First-principles data

GGA-PBEsol run on ZnSnAsSb(11-20) slab (No. 160), 10.6-Å-thick slab finished: VBM depth below vacuum = 4.85 eV